First-principles data

Task: estimate the LAK on r2SCAN geometries result for an O atom (bonded to 1 Ga and 2 Zn; 3.66 Å from the defect) at interstitial H (charge -1; as a hydroxyl; nearest metals Ga at 2.2 Å, Zn at 2.3 Å, Ga at 2.7 Å, Ga at 2.7 Å and In at 3.0 Å) in a-InGaZnO4 (remark: such values missed their lab check; a learned potential made the glass; metals trap two of the electrons, and in HSE06 such forms are almost never as stable as charge +1).
Answer: ¹⁷O NMR quadrupolar coupling parameter C_Q -3.00 MHz